Sn substituting for Ir at the Σ3 (112)[1-10] symmetric tilt grain boundary in CsCl-type IrAl, substituting for Ir 1.4 Å from the boundary plane, one solute atom per 0.88 nm²; r2SCAN (remark: not checked against measurements); segregation energy relative to a substitutional site in bulk IrAl (negative = favorable segregation) -1.61 eV
IrAl(110)/O-terminated α-quartz SiO2(0001) coincidence interface with Si substituted on Al sites, 1 solute per 1.27 nm², 10:6 surface unit cell match, twist angle 0°, SiO2 strain 1.4% and -0.6%; r2SCAN (remark: not checked against measurements; an idealized interface, with no sites tried inside the SiO2; the partner has distorted; the host has moments that may be an artifact); segregation energy at the most stable site, relative to a substitutional site in bulk IrAl (negative = favorable segregation) -1.39 eV